Calculated properties

ZrSnSi₂O₈ (I-4), m/n superlattice, m = 1, n = 1
functional: GGA-PBEsol
E_form: -2.69 eV per atom

LiCuSiS₃ (P1), m/n superlattice, m = 2, n = 2
functional: GGA-PBEsol
E_form: -0.77 eV per atom

niobium monoselenide (P-6m2)
functional: HSE06 hybrid DFT
remark: doubtful: it includes the strain energy of another functional's geometry
E_form: -0.70 eV per atom

Mn2CoRhZn4 (P4/mmm), 1 + 1 superlattice
functional: HSE06 hybrid DFT
remark: doubtful: it includes the strain energy of another functional's geometry
E_form: -0.21 eV per atom

scheelite-type BaWO4 (I41/a)
functional: MS2
remark: doubtful: it includes the strain energy of another functional's geometry
E_form: -2.65 eV per atom
expt.: formation enthalpy = -407 kcal/mol, or -2.94 eV/atom (298 K)

Sc-Hf-Tl-In compound Sc₄Hf₂TlIn (P4/mmm), m/n superlattice, m = 3, n = 3
functional: GGA-PBEsol
E_form: -0.22 eV per atom

ZrSnS₂Te₂ (Cc)
functional: SevenNet-l3i5 (machine-learned potential)
remark: doubtful: it relaxed to a cell whose proportions differ from the given one's by over 8%
E_form: -0.72 eV per atom

Sr2CaMgCd2Sb2As2 (Cm)
functional: r2SCAN meta-GGA
E_form: -0.93 eV per atom